a-Ga-Zn-O (cation ratio Ga:Zn = 1:2), Zn atom (bonded to 4 O; 2.73 Å from the defect) at an O vacancy (charge +2; the missing O was bonded to 3 Zn; nearest metals Zn at 2.1 Å, Zn at 2.7 Å, Zn at 2.7 Å, Ga at 3.2 Å and Zn at 3.3 Å); HSE06 on r2SCAN geometries (remark: such values missed their lab check; a learned potential made the glass; includes a lasting rearrangement of the glass; the sign means little, as η is near 1); quadrupole coupling C_Q of ⁶⁷Zn: -32.0 MHz
a-Ga-Zn-O (cation ratio Ga:Zn = 1:5), Zn atom (bonded to 4 O; 3.92 Å from the defect) at an O vacancy holding two H (charge 0; as two H on metals; the missing O was bonded to 1 Ga and 3 Zn; nearest metals Zn at 1.6 Å, Ga at 2.0 Å, Zn at 2.2 Å, Zn at 2.3 Å and Ga at 3.3 Å); r2SCAN (remark: such values missed their lab check; a learned potential made the glass; the sign means little, as η is near 1); quadrupole coupling C_Q of ⁶⁷Zn: -12.6 MHz; field-gradient asymmetry η: 0.91